Simulation summary

cubic perovskite BaRuO3 [Pm-3m] by PBEsol -> degree of spin polarisation around EF 4.20 %